Simulation summary

SiC(CH3)(CHC(CH3)(O))(O) adsorbed on the Rh(100) surface; RPBE//rev-vdW-DF2 (remark: the same calculation in rev-vdW-DF2 missed its lab check); energy of formation from CH4(g), H2O(g), SiH4(g) and H2(g): 5.88 eV
Cp adsorbed on Ir(100); rev-vdW-DF2 (remark: this method missed its lab check); reaction energy of formation from gaseous CH4 and gaseous H2: 2.88 eV
Ni(cyclo[C(CHCH3)CHCHCHCH]) adsorbed on Ni-terminated δ-Ni2Si(100) (axes b < a < c) precovered with 15.3 Si per nm², supercell area of 1.05 nm²; r2SCAN+rVV10//rev-vdW-DF2 (remark: the same calculation in rev-vdW-DF2 missed its lab check on clean surfaces); ΔEf (vs. Ni(s), CH4(g), H2(g)): 6.75 eV